First-principles data

compound; symmetry; case; method; remark; result; experiment
AlB2-type NbB2; P6/mmm; -; r2SCAN meta-GGA; -; "modulus of rigidity 210 GPa; E-modulus 510 GPa"; Young's modulus 630 GPa
LaFe9Ga4C; I4/mcm; -; r2SCAN meta-GGA; -; "maximum atomic magnetic moment μ_max 2.70 Bohr magnetons; magnetisation μ0M 1.18 T; modulus of the electron spin polarization P(EF) 15 %; energy gain of the FM state over the most stable alternative spin configuration 24 meV per magnetic atom"; -
ZrGa3; I4/mmm; (213) surface; r2SCAN meta-GGA; -; E_vac − EF 3.9 eV; -
Hf₃C₂O(203̄) surface; C2/m, No. 12; -; DFT (PBEsol); -; specific surface energy 2.0 J/m^2; -
Ga₂Se₅; C2/m, No. 12; -; r2SCAN+rVV10; -; "volumetric mass density 5.08 g/cm³; formation energy with respect to competing phases 33 meV/atom; cohesive energy 3.25 eV/atom"; -
Pd₇₂GeSi₂₃; P1, No. 1; -; r2SCAN meta-GGA; -; theoretical VBM–CBM gap 0.0 eV; -
Mg₄FeO₅; C2/m, No. 12; -; r2SCAN+U+rVV10; -; atomic volume 9 Å3/atom; -
PrPtBi; F4̄3m, No. 216; -; r2SCAN+rVV10; -; "volumetric mass density 11.30 g/cm³; formation energy with respect to competing phases -91 meV/atom; Fermi-level density of states 0.01 per eV per atom"; -
KHo2CuSe4; Cmcm; (011) surface; r2SCAN meta-GGA; -; specific surface energy 0.6 J/m^2; -
InSbTe₂; R3m, No. 160; -; r2SCAN+rVV10; -; formation energy from the elements -0.2 eV/atom; -
Al₈GeO₁₄(100) surface; Pmc2₁, No. 26; atoms: as cut; r2SCAN meta-GGA; a learned potential puts a cut that couldn't be used 0.40 J/m² lower; "ionisation potential from a semi-local functional 5.78 eV; semi-local DFT electron affinity (EA) 3.09 eV"; -
TiSeCl(102̄) surface; P2₁/m, No. 11; -; r2SCAN+rVV10; -; E_vac − EF 5.2 eV; -
Y₁₃Cd₂; P1̄, No. 2; -; r2SCAN+rVV10; -; atomic volume 31 Å3/atom; -
thallium mononitrate-III; -; -; r2SCAN meta-GGA; -; formation energy from the elements -0.6 eV/atom; formation enthalpy -58.01 kcal/mol (298 K)
La₅Ga(001) surface; C2/m, No. 12; -; r2SCAN meta-GGA; -; specific surface energy 0.7 J/m^2; -
Si2BAs; I-42d; interstitial P; the study of a defect (r2SCAN, against HSE06's band edges); -; "E_form (mid-gap Fermi level, growth conditions favoring the defect) 5.26 eV; energy to form the interstitial from its elemental reservoir at a mid-gap Fermi level 4.20 eV"; -
zirconium diantimonide (ZrSb₂); Pnnm, No. 58; (120) face; r2SCAN meta-GGA; -; E_vac − EF 4.3 eV; -
RbAg6Te2; P4/mmm; -; r2SCAN+rVV10; -; formation energy from the elements -0.3 eV/atom; -
Sc₅As₄Te; Immm, No. 71; -; DFT-LDA; -; "modulus of rigidity 60 GPa; E-modulus 148 GPa"; -
HfZr₄N₄; C2/m, No. 12; -; r2SCAN meta-GGA; -; "volumetric mass density 8.29 g/cm³; formation energy with respect to competing phases 27 meV/atom; cohesive energy 7.11 eV/atom; Fermi-level density of states 0.40 per eV per atom"; -
Tm₂Pt; Pnma, No. 62; -; r2SCAN meta-GGA; -; atomic volume 24 Å3/atom; -
InAl₂N₃; Cmc2₁, No. 36; -; an optimally tuned hybrid (PBE-based); -; "SR exact-exchange weight from optimal tuning 21.8 %; quadratic spread of the Wannier function used to tune the functional 1.95 Å²"; -
Cu2ZnSiSe4; Pc; -; r2SCAN+rVV10; -; atomic volume 21 Å3/atom; -
Ni₃₂SiN₁₆; I4/mmm, No. 139; without spin polarization; r2SCAN meta-GGA; -; "volumetric mass density 7.72 g/cm³; cohesive energy 4.56 eV/atom; Fermi-level density of states 0.78 per eV per atom"; -